Simulation summary

## gas-phase reaction In(tBu)Cl2 → InCl2 + tBu
ωB97M-V//PBE0-D3(BJ) results
remark: not checked against measurements
ΔH_diss(298 K) of the bond: 219.7 kJ/mol
free energy change ΔG for the reaction at 298 K, 1 bar: 165 kJ/mol
free energy change ΔG for the reaction at 500 K, 1 bar: 127 kJ/mol
free energy change ΔG for the reaction at 700 K, 1 bar: 89 kJ/mol